DFT results

Task: estimate the r2SCAN + one-dimensional multiphonon theory with HSE06 coupling result for a nearest-neighbor O_N–Li_Ga pair in wurtzite gallium mononitride (total spin moment of 2 μB in the +1 charge state and 1 μB in the 0 charge state) (remark: the carrier changes its orbital on the way; one charge would lose its carrier to a band; such values missed their lab check badly, and real capture can be far faster).
Answer: direct multiphonon-emission cross section for valence-band hole capture at room temperature, q = 0 4.2e-18 cm²

Task: estimate the r2SCAN + one-dimensional multiphonon theory with HSE06 coupling result for the point defect Ir_Ti in tetragonal strontium titanium trioxide (total spin moment of 2 μB in the +1 charge state and 1 μB in the 0 charge state) (remark: the carrier changes its orbital on the way; depends on the cell's size; may include a distortion of the host itself; from an extrapolated curve; other routes probably dominate; such values missed their lab check badly, and real capture can be far faster).
Answer: electron-capture cross section of the +1 charge state at room temperature, direct multiphonon process 6.3e-16 cm²

Q: What does HSE06 + one-dimensional multiphonon theory give for the point defect Se_O in bixbyite diindium trioxide (spin-polarized, total moment 1 μB at charge state +3 and 0 μB at charge state +2, not the lowest-energy structure but a metastable one at charge state +2) (remark: it has rearranged away from the named sites; one charge is never the lowest (negative U); from an extrapolated curve; other routes probably dominate; such values missed their lab check badly, and real capture can be far faster)?
A: The electron-capture cross section of the +3 charge state at room temperature, direct multiphonon process is 7.8e-15 cm², the electron-capture cross section of the +3 charge state at 150 K, direct multiphonon process is 1.6e-14 cm², the electron-capture cross section of the +3 charge state at 450 K, direct multiphonon process is 4.8e-15 cm², the electron trapping coefficient at room temperature via direct multiphonon emission, trap charge state +3 prior to capture is 2e-07 cm³/s and the thermal activation energy of σn near 300 K, electron capture at q = +3 is -0.03 eV.

Task: estimate the DD-r2SCAN + one-dimensional multiphonon theory with HSE06 coupling result for a nearest-neighbor V_In–Ga_Zn pair in indium gallium zinc oxide [P2/m] (cation-ordered model, 6-fold O-coordinated In site, mean neighbour distance 2.19 Å, spin moment 2 μB at charge +2 and 1 μB at charge +1) (remark: the same atoms are lower as another defect; from an extrapolated curve; such values missed their lab check badly, and real capture can be far faster).
Answer: direct multiphonon-emission cross section for valence-band hole capture at room temperature, q = +1 4.5e-18 cm²

Q: What does HSE06 + one-dimensional multiphonon theory give for the point defect N_O in cubic yttrium sesquioxide [Ia3̄] (spin-polarized, total moment 1 μB at charge state +4 and 2 μB at charge state +3, not the lowest-energy structure but a metastable one at charge state +3) (remark: it has rearranged away from the named sites; one charge is never the lowest (negative U); a lower electronic state was found; from an extrapolated curve; other routes probably dominate; such values missed their lab check badly, and real capture can be far faster)?
A: The electron-capture cross section of the +4 charge state at room temperature, direct multiphonon process is 1.6e-19 cm², the electron-capture cross section of the +4 charge state at 150 K, direct multiphonon process is 1.2e-20 cm², the electron-capture cross section of the +4 charge state at 450 K, direct multiphonon process is 2.3e-18 cm², the electron trapping coefficient at room temperature via direct multiphonon emission, trap charge state +4 prior to capture is 2.6e-12 cm³/s and the thermal activation energy of σn near 300 K, electron capture at q = +4 is 0.15 eV.

Task: estimate the r2SCAN + one-dimensional multiphonon theory with HSE06 coupling result for C on Si's site next to interstitial F in 4H-SiC [P63mc] (on the hexagonal site of Si, net spin 0 μB at charge +1 and 1 μB at charge 0) (remark: one charge is never the lowest (negative U); other routes probably dominate; such values missed their lab check badly, and real capture can be far faster).
Answer: electron-capture cross section of the +1 charge state at room temperature, direct multiphonon process 1.2e-15 cm² and direct multiphonon-emission cross section for valence-band hole capture at room temperature, q = 0 9.1e-18 cm²

Task: estimate the r2SCAN + one-dimensional multiphonon theory with HSE06 coupling result for the point defect Re_Al in α-aluminum(III) oxide [R3̄c] (total spin moment of 3 μB in the +1 charge state and 2 μB in the 0 charge state) (remark: from an extrapolated curve; other routes probably dominate; depends on where the coupling is taken; such values missed their lab check badly, and real capture can be far faster).
Answer: electron-capture cross section of the +1 charge state at room temperature, direct multiphonon process 5.3e-21 cm²

Q: What does DD-r2SCAN + one-dimensional multiphonon theory with HSE06 coupling give for the point defect V_La in rhombohedral lanthanum aluminium oxide (total spin moment of 2 μB in the -1 charge state and 1 μB in the -2 charge state) (remark: from an extrapolated curve; near or past the s-wave limit, so it only shows fast capture; such values missed their lab check badly, and real capture can be far faster)?
A: The direct multiphonon-emission cross section for valence-band hole capture at room temperature, q = -2 is 2.3e-13 cm².

Q: What does HISS + one-dimensional multiphonon theory with HSE06 coupling give for a nearest-neighbor V_O–C_O pair in alpha-quartz silicon(IV) oxide [P3₂21] (total spin moment of 2 μB in the 0 charge state and 1 μB in the -1 charge state) (remark: the spin is unsure; from an extrapolated curve; such values missed their lab check badly, and real capture can be far faster)?
A: The electron-capture cross section of the 0 charge state at room temperature, direct multiphonon process is 1.3e-24 cm².

Q: What does HSE06 + one-dimensional multiphonon theory give for the point defect Y_Sn in rutile tin(IV) oxide (total spin moment of 1 μB in the 0 charge state and 0 μB in the -1 charge state) (remark: from an extrapolated curve; near or past the s-wave limit, so it only shows fast capture; such values missed their lab check badly, and real capture can be far faster)?
A: The direct multiphonon-emission cross section for valence-band hole capture at room temperature, q = -1 is 1.5e-13 cm², the direct multiphonon-emission cross section for valence-band hole capture at 150 K, q = -1 is 1.4e-13 cm², the direct multiphonon-emission cross section for valence-band hole capture at 450 K, q = -1 is 1.5e-13 cm², the direct multiphonon rate coefficient for hole capture at room temperature into the defect with initial charge q = -1 is 1.5e-06 cm³/s and the activation energy of the hole capture cross section near 300 K for charge state -1 is 0.00 eV.

Q: What does DD-r2SCAN + one-dimensional multiphonon theory with HSE06 coupling give for C on O's site in HfZrO4 [Pc] (on the O site with 2 Hf + 2 Zr neighbours at a mean 2.19 Å, net spin 0 μB at charge +2 and 1 μB at charge +1, in a metastable form at charge +1) (remark: it has rearranged away from the named sites; one charge is never the lowest (negative U); from an extrapolated curve; near or past the s-wave limit, so it only shows fast capture; such values missed their lab check badly, and real capture can be far faster)?
A: The electron-capture cross section of the +2 charge state at room temperature, direct multiphonon process is 4.9e-14 cm².

Task: estimate the HISS + one-dimensional multiphonon theory with HSE06 coupling result for a nearest-neighbor V_O–Mg_Zn pair in B4 zinc monoxide (total spin moment of 1 μB in the +1 charge state and 0 μB in the 0 charge state) (remark: one charge is never the lowest (negative U); the pair isn't bound at some charges; from an extrapolated curve; near or past the s-wave limit, so it only shows fast capture; such values missed their lab check badly, and real capture can be far faster).
Answer: electron-capture cross section of the +1 charge state at room temperature, direct multiphonon process 4.2e-12 cm²

Task: estimate the HSE06 + one-dimensional multiphonon theory result for a nearest-neighbor V_C–S_C pair in cubic diamond (carbon) (total spin moment of 0 μB in the 0 charge state and 1 μB in the -1 charge state) (remark: other routes probably dominate; such values missed their lab check badly, and real capture can be far faster).
Answer: electron-capture cross section of the 0 charge state at room temperature, direct multiphonon process 2.7e-24 cm², electron-capture cross section of the 0 charge state at 150 K, direct multiphonon process 2.6e-24 cm², electron-capture cross section of the 0 charge state at 450 K, direct multiphonon process 5.3e-24 cm², electron trapping coefficient at room temperature via direct multiphonon emission, trap charge state 0 prior to capture 4.5e-17 cm³/s and thermal activation energy of σn near 300 K, electron capture at q = 0 0.02 eV

Q: What does HSE06 + one-dimensional multiphonon theory give for the point defect Tc_Ti in rutile titanium(IV) oxide (total spin moment of 3 μB in the 0 charge state and 2 μB in the -1 charge state) (remark: depends on the cell's size; from an extrapolated curve; such values missed their lab check badly, and real capture can be far faster)?
A: The electron-capture cross section of the 0 charge state at room temperature, direct multiphonon process is 6.9e-15 cm², the electron-capture cross section of the 0 charge state at 150 K, direct multiphonon process is 8.1e-15 cm², the electron-capture cross section of the 0 charge state at 450 K, direct multiphonon process is 6.3e-15 cm², the electron trapping coefficient at room temperature via direct multiphonon emission, trap charge state 0 prior to capture is 8.5e-08 cm³/s and the thermal activation energy of σn near 300 K, electron capture at q = 0 is 0.00 eV.

Task: estimate the HISS + one-dimensional multiphonon theory with HSE06 coupling result for the point defect Ge_La in hexagonal lanthanum sesquioxide (spin-polarized, total moment 1 μB at charge state 0 and 0 μB at charge state -1, not the lowest-energy structure but a metastable one at charge state 0) (remark: one charge is never the lowest (negative U); the host also self-traps holes; other routes probably dominate; such values missed their lab check badly, and real capture can be far faster).
Answer: direct multiphonon-emission cross section for valence-band hole capture at room temperature, q = -1 8.9e-20 cm²

Task: estimate the DD-r2SCAN + one-dimensional multiphonon theory with HSE06 coupling result for interstitial P in zinc-blende InP [F-43m] (net spin 1 μB at charge 0 and 0 μB at charge -1) (remark: such values missed their lab check badly, and real capture can be far faster).
Answer: electron-capture cross section of the 0 charge state at room temperature, direct multiphonon process 1.5e-16 cm²

Task: estimate the DD-r2SCAN + one-dimensional multiphonon theory with HSE06 coupling result for a nearest-neighbor Nb_Hf–In_Hf pair in monoclinic hafnium(IV) oxide [P2₁/c] (total spin moment of 1 μB in the +1 charge state and 0 μB in the 0 charge state) (remark: the host also self-traps holes; from an extrapolated curve; near or past the s-wave limit, so it only shows fast capture; such values missed their lab check badly, and real capture can be far faster).
Answer: direct multiphonon-emission cross section for valence-band hole capture at room temperature, q = 0 5.7e-14 cm²

Q: What does HSE06 + one-dimensional multiphonon theory give for Se on As's site next to a vacancy of As in zinc-blende GaAs [F-43m] (net spin 0 μB at charge 0 and 1 μB at charge -1) (remark: one charge is never the lowest (negative U); the same atoms are lower as another defect; it has rearranged away from the named sites; one vibration describes it poorly; depends on where the coupling is taken; such values missed their lab check badly, and real capture can be far faster)?
A: The electron-capture cross section of the 0 charge state at room temperature, direct multiphonon process is 1.9e-21 cm², the electron-capture cross section of the 0 charge state at 150 K, direct multiphonon process is 2.8e-23 cm², the electron-capture cross section of the 0 charge state at 450 K, direct multiphonon process is 6.6e-21 cm², the electron trapping coefficient at room temperature via direct multiphonon emission, trap charge state 0 prior to capture is 9.1e-14 cm³/s and the thermal activation energy of σn near 300 K, electron capture at q = 0 is 0.10 eV.

Task: estimate the DD-r2SCAN + one-dimensional multiphonon theory with HSE06 coupling result for the point defect Hᵢ in molybdenite (moly disulfide) [P6₃/mmc] (total spin moment of 0 μB in the +1 charge state and 1 μB in the 0 charge state) (remark: one vibration describes it poorly; such values missed their lab check badly, and real capture can be far faster).
Answer: direct multiphonon-emission cross section for valence-band hole capture at room temperature, q = 0 5.2e-15 cm²

Task: estimate the HSE06 + one-dimensional multiphonon theory result for a nearest-neighbor Hᵢ–Si_N pair in β-trisilicon tetranitride (at the N site with 3 Si neighbors (average distance 1.74 Å), spin moment 1 μB in the -1 charge state and 0 μB in the -2 charge state, with the -1 charge state in a metastable structure) (remark: one charge is never the lowest (negative U); the pair isn't bound at some charges; depends on where the coupling is taken; such values missed their lab check badly, and real capture can be far faster).
Answer: electron-capture cross section of the -1 charge state at room temperature, direct multiphonon process 2.5e-19 cm², electron-capture cross section of the -1 charge state at 150 K, direct multiphonon process 1.7e-20 cm², electron-capture cross section of the -1 charge state at 450 K, direct multiphonon process 1.2e-18 cm², electron trapping coefficient at room temperature via direct multiphonon emission, trap charge state -1 prior to capture 3.5e-12 cm³/s and thermal activation energy of σn near 300 K, electron capture at q = -1 0.10 eV

Q: What does HISS + one-dimensional multiphonon theory with HSE06 coupling give for the point defect Zn_Si in zinc blende Si₀.₅Ge₀.₅ [F4̄3m] (ordered alloy, total magnetic moment 1 μB for q = -1 and 0 μB for q = -2) (remark: from an extrapolated curve; other routes probably dominate; such values missed their lab check badly, and real capture can be far faster)?
A: The direct multiphonon-emission cross section for valence-band hole capture at room temperature, q = -2 is 7.5e-16 cm².

Task: estimate the HISS + one-dimensional multiphonon theory with HSE06 coupling result for the point defect Nᵢ in baddeleyite (zirconium(IV) oxide) (total spin moment of 0 μB in the +3 charge state and 1 μB in the +2 charge state) (remark: the host also self-traps holes; the repulsion is overstated; such values missed their lab check badly, and real capture can be far faster).
Answer: direct multiphonon-emission cross section for valence-band hole capture at room temperature, q = +2 9.1e-20 cm²

Q: What does r2SCAN + one-dimensional multiphonon theory with HSE06 coupling give for the point defect V_Te in cubic cadmium(II) telluride (total spin moment of 1 μB in the +1 charge state and 0 μB in the 0 charge state) (remark: one charge is never the lowest (negative U); one vibration describes it poorly; near or past the s-wave limit, so it only shows fast capture; such values missed their lab check badly, and real capture can be far faster)?
A: The electron-capture cross section of the +1 charge state at room temperature, direct multiphonon process is 2.6e-13 cm².

Task: estimate the r2SCAN + one-dimensional multiphonon theory with HSE06 coupling result for a nearest-neighbor In_Si–In_Si pair in diamond cubic elemental silicon (total spin moment of 0 μB in the 0 charge state and 1 μB in the -1 charge state) (remark: from an extrapolated curve; such values missed their lab check badly, and real capture can be far faster).
Answer: electron-capture cross section of the 0 charge state at room temperature, direct multiphonon process 9e-17 cm²